DFT results

CeCu2Si2 [I4/mmm] was studied in PBE0, where its Ce spin moment equals 0.98 Bohr magnetons. In experiments on it, the ordered moment is 0.1 μB (ThCr2Si2 type, for Ce, A-type, slight Si excess, spin-density wave, approximate). spinel-type K2Zn(CN)4 was studied in PBE+D3, where its compression modulus equals 17 GPa. Within rev-vdW-DF2, Heusler Rh2MnGe [Fm-3m] is found to have a Rh spin moment of 0.00 Bohr magnetons and a Mn spin moment of 3.49 Bohr magnetons. β-MgMoO4 [C2/m] was studied in DFT (r2SCAN), where its length of lattice vector a equals 10.279 Å, its cell length b equals 9.264 Å, its c lattice constant equals 7.036 Å and its unit-cell angle β equals 107.17 °. Within revTPSS, CsBi3Se5 [Pnma] is found to have a formation energy from the elements of -0.64 eV atom⁻¹. pseudo-hollandite TlCr5Se8 (at the r²SCAN equilibrium geometry) was studied in PBE0, where its calculated electronic band gap equals 1.53 eV. orthorhombic Ca2Ge was studied in r²SCAN+D4, where its formation energy from the elements equals -0.70 eV atom⁻¹. Within revPBE, Cu3Au-type PdAu3 is found to have an atomic volume of 17.6 Å³/atom.